DFT results

| Formula | Space group | Method | Result |
|---|---|---|---|
| GdCuS2 | P21/c | HSE06 | computed E$_{g}$ (direct) 2.19 eV; computed band gap with SOC 2.19 eV |
| BaSnGe$_{3}$O$_{9}$ | No. 188 | r2SCANh | computed E$_{g}$ (direct) 4.83 eV; ρ$_{calc}$ 4.83 g/cm³; E$_{compound}$ − E$_{competing}$ phases 5 meV/atom |
| Ca$_{6}$MnSc(BO$_{3}$)$_{6}$ | No. 2 | r2SCAN+U | computed E$_{g}$ (direct) 1.51 eV |
| Mg3WO6 | P21/c | HSE06 | computed E$_{g}$ (direct) 4.78 eV; computed band gap with SOC 4.69 eV; ρ$_{calc}$ 5.75 g/cm³; E$_{compound}$ − E$_{competing}$ phases 64 meV/atom |